With PBE, we obtain for Te substituting for S (site 2 of 2) in Mg3S2Se (space group P3m1) (1 in 8) (remark: doubtful: it includes the strain energy of another functional's geometry) a substitution energy of 1.36 eV.

Calculations on the (100) surface plane of BaBiO2Cl (space group Cmcm, No. 63) (5.8 Å film) with r2SCAN yield a surface energy of 0.75 J/m2.